r²SCAN run on Zr₂HfYN₄ (R3m, #160) finished: net magnetization = 0.00 μ_B/atom
r²SCAN run on zircon-type tantalum borate finished: energy of the self-trapped electron level below the conduction band edge = 0.87 eV, energy gain on self-trapping of an excess electron = 0.31 eV
r²SCAN run on ZrSc₈N₆ (C2/m, #12) finished: cell volume per atom = 14.1 A^3/atom
r2SCAN+rVV10 run on Zr₅As₂Te₄ (C2/m, #12) finished: heat of formation = -1.19 eV per atom
HSE run on Cd₈Se₇S (F4̄3m, #216) finished: computed energy band gap = 1.52 eV
r²SCAN run on Zr₂Hf₄N₅ (C2/m, #12) finished: net magnetization = 0.00 μ_B/atom
r²SCAN run on Y3Ni5Al19 (Cmcm) finished: net magnetization = 0.00 μ_B/atom
r²SCAN run on Cd₃Au₂ (R3̄m, #166) finished: cell volume per atom = 19.4 A^3/atom